Simulation summary

PBEsol on HSE06 geometries run on monoclinic HfO2 (No. 14), (F_{i}–H_{i}) defect complex, charge +1, spin 1/2, about C1 symmetry, nucleus: Hf with 7 O at 2.05 to 2.32 Å and 1 F at 2.22 Å, 2.21 Å from the atom with the most spin finished: net spin on the atom (in its Voronoi cell) = -0.002 electrons
DD-PBE0 on HSE06 geometries run on wurtzite OZn (No. 186), (Sn_{Zn}–V_{Zn}) defect complex, charge +1, spin 1/2, about C1 symmetry, nucleus: Sn with 5 O at 1.92 to 2.28 Å, part of the defect, 4.41 Å from the atom with the most spin finished: net spin on the atom (in its Voronoi cell) = 0.000 electrons
PBEsol on HSE06 geometries run on beta-N4Si3, (V_{N}–V_{Si}) defect complex, charge 0, spin 1/2, on the N site with 3 Si at a mean 1.73 Å, about Cs symmetry, nucleus: Si with 4 N at 1.70 to 1.77 Å, 3.41 Å from the atom with the most spin, mean of 2 alike finished: net spin on the atom (in its Voronoi cell) = 0.001 electrons
PBEsol on HSE06 geometries run on HfO4Zr (No. 7), (V_{O}–H_{i}) defect complex, polar orthorhombic phase, Hf and Zr in alternate (001) planes, charge -2, spin 1/2, on the O site with 1 Hf and 2 Zr at a mean 2.11 Å, about C1 symmetry, nucleus: Zr with 1 H at 2.10 Å and 6 O at 2.10 to 2.75 Å, 3.17 Å from the atom with the most spin finished: net spin on the atom (in its Voronoi cell) = 0.273 electrons
r2SCAN on HSE06 geometries run on Si-I, point defect Cd_{Si}, charge -1, spin 1/2, about Cs symmetry, nucleus: Si with 3 Si at 2.32 to 2.33 Å and 1 Cd at 2.61 Å, with the most spin (remark: sensitive to the k-mesh) finished: net spin on the atom (in its Voronoi cell) = 0.316 electrons
DD-PBE0 on HSE06 geometries run on α-quartz O2Si (No. 154), (N_{O}–N_{O}) defect complex, charge -1, spin 1/2, about C1 symmetry, nucleus: Si with 2 N at 1.64 to 1.67 Å and 2 O at 1.65 Å, 1.67 Å from the atom with the most spin (remark: HSE06, which gave the structure, may spread the hole too far) finished: net spin on the atom (in its Voronoi cell) = -0.024 electrons
DD-PBE0 on HSE06 geometries run on 4H-CSi, point defect Cr_{Si}, 4H polytype, charge 0, spin 1, on the quasi-cubic site of Si, about C3v symmetry, nucleus: Si with 4 C at 1.88 to 1.90 Å, 3.12 Å from the atom with the most spin, mean of 3 alike finished: net spin on the atom (in its Voronoi cell) = 0.009 electrons
HSE06 run on Si2N2O (Cmc21), Ti on Si's site, charge -1, spin 1/2, about C1 symmetry, nucleus: Si with 1 O at 1.64 Å and 3 N at 1.67 to 1.75 Å, 2.99 Å from the atom with the most spin finished: net spin on the atom (in its Voronoi cell) = 0.005 electrons, net s spin on the atom (in its PAW sphere) = 0.002 electrons, net p spin on the atom (in its PAW sphere) = 0.002 electrons
PBEsol on HSE06 geometries run on zinc-blende GeSi, (C_{Si}–V_{Si}) defect complex, an ordered alloy, charge -1, spin 1/2, about Cs symmetry, nucleus: Ge with 3 Si at 2.42 to 2.45 Å, 3.38 Å from the atom with the most spin (remark: the ground state is unsure; may be spin-contaminated) finished: net spin on the atom (in its Voronoi cell) = 0.017 electrons
PBEsol on HSE06 geometries run on HfSiO4 (I41/amd), vacancy of O next to a vacancy of O, charge +1, spin 1/2, about C2v symmetry, nucleus: Si with 2 O at 1.66 Å, with the most spin finished: net spin on the atom (in its Voronoi cell) = 0.365 electrons